Computed values

formula  system  theory  remark  long-range migration barrier from the deepest site (charge +1) [eV]
interstitial H in amorphous In-Mg oxide (In:Mg = 5:1)  mean over samples  DD-PBE0  a learned potential made the glass; the activation energy is too high, to judge by measurements on In-Ga-Zn oxides  1.31